First-principles data

When trigonal Si3C2Sn in P3m1 is calculated with HSE06, the Debye temperature from elastic wave velocities is 618.4 K. When Ca2AsH in P4/nmm is calculated with PBEsol, the Debye temperature from elastic wave velocities is 413.7 K. When tetragonal Al4GeSb2Se in I-42m is calculated with PBEsol, the Debye temperature from elastic wave velocities is 304.0 K. We ran PBEsol on orthorhombic TiNi3Au2 in Cmmm and found that its Debye temperature from elastic wave velocities is 350.4 K. We ran PBEsol on ZnSbP in R3m and found that its Debye temperature from elastic wave velocities is 263.7 K. When orthorhombic Pb4SSe3 in Cmmm is calculated with r2SCAN, the Debye temperature from elastic wave velocities is 210.5 K. We ran r2SCAN on CdPbTe2 in P4/mmm and found that its Debye temperature from elastic wave velocities is 183.5 K. When monoclinic SnPtO4 in P2/m is calculated with WC, the Debye temperature from elastic wave velocities is 434.9 K. When orthorhombic perovskite CdTiO3 in Pnma is calculated with r2SCAN, the Debye temperature from elastic wave velocities is 591.2 K. When rhombohedral AlZn2SbO6 in R3 (with the lattice vectors of ScZn2SbO6) is calculated with PBEsol, the Debye temperature from elastic wave velocities is 521.5 K. We ran MACE-MPA-0 (machine-learned potential) on orthorhombic Cd2ZnHgTe4 in Pmm2 and found that its Debye temperature from elastic wave velocities is 157.5 K. We ran PBEsol on tetragonal RbNaBa2P2 in P-4m2 and found that its Debye temperature from elastic wave velocities is 175.2 K. When rhombohedral AsNi2GaO6 in R3 is calculated with PBEsol, the Debye temperature from elastic wave velocities is 579.2 K. When KSiN5O2 in P21/c is calculated with PBEsol, the Debye temperature from elastic wave velocities is 294.2 K. We ran PBEsol on HfNi3 in Pmmn (on the lattice of NbNi3) and found that its Debye temperature from elastic wave velocities is 393.4 K. We ran PBEsol on ZnTlGaSe2Te2 in C2 and found that its Debye temperature from elastic wave velocities is 181.5 K. We ran MACE-MPA-0 (machine-learned potential) on cubic Zr2FeRh in Fm-3m and found that its Debye temperature from elastic wave velocities is 285.0 K. When monoclinic Ba2CN2Cl2 in C2/m is calculated with r2SCAN, the Debye temperature from elastic wave velocities is 211.8 K. When orthorhombic CsPo in Pbam is calculated with PBEsol, the Debye temperature from elastic wave velocities is 106.2 K. We ran PBEsol on orthorhombic Ni2AlB2 in Cmmm and found that its Debye temperature from elastic wave velocities is 619.6 K. When orthorhombic Ni3Ag3Ga2 in Pmmm is calculated with PBEsol, the Debye temperature from elastic wave velocities is 324.4 K. When orthorhombic Cu2Au3Sn in Cmmm is calculated with HSE06, the Debye temperature from elastic wave velocities is 151.1 K. When orthorhombic AgSbTe2 in Cmmm (with the lattice vectors of AuSbTe2) is calculated with r2SCAN, the Debye temperature from elastic wave velocities is 183.0 K. We ran N12 on ZrTiNi2Si2 in P-4m2 and found that its Debye temperature from elastic wave velocities is 523.0 K. We ran r2SCAN on rhombohedral BeMg3S2Te2 in R3m and found that its Debye temperature from elastic wave velocities is 282.4 K. We ran r2SCAN on Ag3PSe4 in Pmn21 and found that its Debye temperature from elastic wave velocities is 172.0 K. We ran PET-OMat-S (machine-learned potential) on trigonal AgCu8 in P-31m and found that its Debye temperature from elastic wave velocities is 303.3 K. When orthorhombic Mg5In in Amm2 is calculated with r2SCAN, the Debye temperature from elastic wave velocities is 306.0 K. When trigonal Ti3Pt2NiSi3 in P3m1 is calculated with r2SCAN, the Debye temperature from elastic wave velocities is 428.6 K. When monoclinic Hg2InAlCl4 in Cm is calculated with PBEsol, the Debye temperature from elastic wave velocities is 92.12 K. When post-perovskite CaPtO3 is calculated with r2SCAN, the Debye temperature from elastic wave velocities is 461.0 K. When rhombohedral Lu6TeO12 in R-3 (with the lattice vectors of Bi6TeO12) is calculated with PBEsol, the Debye temperature from elastic wave velocities is 319.2 K.